Li4OsH6 (R-3c, No. 167) by DFT-r2SCAN => V_zz at the H nucleus 1.05 ×10²¹ V/m², asymmetry parameter η of the H EFG tensor 0.06, H quadrupolar coupling magnitude 0.073 MHz, frequency of the uppermost H NQR line 0.056 MHz
Mg4Pd3Cu (R-3m) by DFT-r2SCAN => V_zz at the Cu nucleus 0.32 ×10²¹ V/m², asymmetry parameter η of the Cu EFG tensor 0.00, Cu quadrupolar coupling magnitude 1.69 MHz, frequency of the uppermost Cu NQR line 0.844 MHz